Calculated properties

1. an O vacancy with 2 Al in place of 2 Hf beside it near the interface of amorphous HfO2 on amorphous In2O3, 0.0 Å into the amorphous HfO2 from interface 1: HISS (remark: one site in one model; the defect moves or rebonds away from this site; a nearby site is lower; a lower state of another sort isn't counted; the same calculation in HSE06 missed its lab check) transition level above valence band of amorphous In2O3 (+2/0) 2.28 eV